Computed values

Au₂Nb (space group P6/mmm, hexagonal); DFT-r2SCAN; average DOS within approximately ±0.4 eV of the Fermi level 0.343 states/eV per atom
Ag6Al (space group C2/m), Au substituting for Ag (next to 11 Ag and 1 Al), 1 in 24; BEEF-vdW (remark: doubtful: it includes the strain energy of another functional's geometry); ΔE_sub -0.23 eV
RhIr₂Mo (space group Cmcm, orthorhombic); DFT-PBEsol; average DOS within approximately ±0.4 eV of the Fermi level 0.680 states/eV per atom
InAu₅Y₄ (space group P4/mmm, tetragonal); DFT-HSE06; calculated Eg 0.00 eV
WTaN (space group P31m, trigonal), (101̄0) slab, 4.5-Å-thick slab; r2SCAN+D3(BJ)-ATM; vacuum work function 3.94 eV
ZrAu6Ag (space group C2/m); DFT-HSE06; average DOS within approximately ±0.4 eV of the Fermi level 0.320 states/eV per atom
Cu₅Pd₄ (space group I4/mmm, tetragonal), (110) slab, 17.0-Å-thick slab; BEEF-vdW (remark: doubtful: it includes the strain energy of another functional's geometry); surface formation energy 1.38 J m-2
marcasite-type RuN₂; DFT-PBEsol; V/N 8.8 Å³ per atom
SrAg2Te2 (space group P-3m1), (10-11) surface, 3.5 Å film; HISS (remark: doubtful: it includes the strain energy of another functional's geometry); surface formation energy 0.28 J m-2
Zn₃Pd (space group C2/m, monoclinic), neutral V_Zn center (site 3 of 3), 32-atom cell, Pd-rich growth conditions; DFT-PBEsol (remark: doubtful); formation energy E_f 0.41 eV
Pb₂NaKBr₆ (space group R3, rhombohedral), neutral V_Pb center (site 2 of 2), 30-atom supercell; DFT-PBEsol (remark: doubtful); total spin moment per cell 0.186 μB; largest local spin magnetic moment μ_spin 0.035 μB
lacunar spinel V4GeSe8 (space group F-43m); DFT-PBEsol; elastic constant C44 48.22 GPa; largest local spin magnetic moment μ_spin 0.970 μB; Poisson's ratio from the Hill-averaged bulk and shear moduli 0.248; longitudinal sound velocity vl (polycrystalline) 4.623 km/s; transverse sound velocity vt of the polycrystalline aggregate 2.678 km/s; Debye temperature from elastic constants 329.0 K
CoHf₆P₂ (space group P31m, trigonal); DFT-r2SCAN; unit cell dimension a 7.304 Å; c 3.473 Å
Ta5Si3 (space group Fmmm), Bi substituting for Si (9-fold site), 1 in 12; DFT-PBEsol; ΔE_sub 5.03 eV
ordered Ta₂.₅Nb₀.₅Te₄ (space group Pm, monoclinic); DFT-PBEsol; ΔHf -0.35 eV/atom
In₂Pd₄Ca, film with its surfaces parallel to the (100) planes, approximately 8 Å thick, indexed in the ordered unit cell, with Pb on the outermost In sites; DFT-HSE06; calculated Eg 0.00 eV
Mo7Ag (space group C2/m), neutral Mo vacancy (site 2 of 4), 32-atom cell; r2SCAN+rVV10; average DOS within approximately ±0.4 eV of the Fermi level 0.703 states/eV per atom
AlYSi (space group P6̄2m, hexagonal), (101̄0) slab, 6.0-Å-thick slab; DFT-PBEsol; average DOS within approximately ±0.2 eV of the Fermi level 0.409 states/eV per atom
V₂SrO₆ (space group C2/m, monoclinic); WC; harmonic mean of the directional hole effective masses 1.567 mₑ
Zn₄Au₅Ge (space group P4/mmm, tetragonal), (101) slab, 6.3-Å-thick slab; HSE12s; calculated Eg 0.00 eV
NbBiO₄ (space group I4₁/a, tetragonal), (101) slab, 9.6-Å-thick slab; HSE12; calculated Eg 4.75 eV; vs experimental value: bulk NbBiO4 (phase not stated): band gap 2.6 eV
Sr₄Sb₂O (space group I4mm, tetragonal), (100) slab, 9.9-Å-thick slab; SCAN+rVV10; electron affinity χ 2.34 eV
TiMnO4 (space group I-4m2), Fe substituting for Mn, 1 in 5; DFT-r2SCAN (remark: doubtful: two programs disagree under PBEsol); ΔE_sub 2.09 eV
Hf₄MgS₈ (space group C2/m, monoclinic), N_S center (site 2 of 3), 1 out of 16; DFT-PBEsol; average DOS within approximately ±0.4 eV of the Fermi level 0.292 states/eV per atom
GdTiO3 (space group Pnma), (001) surface, 8.0 Å film; r2SCAN+SOC; largest local spin magnetic moment μ_spin 6.804 μB; maximum absolute site-resolved orbital moment m_orb 0.018 μB
Cu7BiO12 (space group Im-3), neutral Cu vacancy (6-fold site), 40-atom cell; r2SCAN+SOC; average DOS within approximately ±0.4 eV of the Fermi level 0.465 states/eV per atom
stannite ZnCu₂SiTe₄, Ag_Si center, 1 out of 5; DFT-r2SCAN; unit cell dimension a 5.998 Å; c 11.89 Å; average bond length at the dopant site (4 nearest neighbors) 2.712 Å; relative change in volume per atom 0.582 %
AlZn₇Ca₂ (space group P4̄m2, tetragonal), neutral Caᵢ center, 30-atom supercell; DFT (LDA); average DOS within approximately ±0.4 eV of the Fermi level 0.423 states/eV per atom
InAu₂Pd (space group I4̄m2, tetragonal), neutral V_Au center (site 2 of 2), 32-atom supercell; optB88-vdW; average DOS within approximately ±0.4 eV of the Fermi level 0.355 states/eV per atom
Mg₃BN₃ (space group P4/mmm, tetragonal), Cd_B center, 1 out of 4; DFT (LDA) (remark: doubtful: a missing or small moment may come from starting with too little spin, or none); calculated widest gap in the density of states around EF 1.280 eV
ZnHg₃CdTe₅ (space group C2, monoclinic); DFT-HSE06; calculated widest gap in the density of states around EF 0.506 eV; calculated energy separation between the highest filled and lowest empty states 0.506 eV
RhIr₃ (space group P4/mmm, tetragonal), neutral V_Ir center (next to 8 Ir and 4 Rh), 32-atom supercell; DFT-r2SCAN; mean outward displacement of first-shell atoms from the defect site -0.028 Å; largest host-atom relaxation distance 0.042 Å